| formula | case | theory | remark | shortest bond length O-Zn [Å] | longest bond length O-Zn [Å] | bond length O-Hf (to the adsorbate) [Å] |
|---|---|---|---|---|---|---|
| pristine (10-10)-oriented slab of wurtzite-phase ZnO | surface O atom (bonded to 3 Zn, and to Hf of the adsorbate; 0.1 Å below the adsorbate-free surface's top heavy atom) beside the adsorbed product of the step HfCl3* → HfCl2* + Cl* (earlier: HfCl4 dissociates at its bond to Cl), coverage 0.75 per nm² | r2SCAN+rVV10 | the product may have lower forms | 1.89 | 1.96 | 2.67 |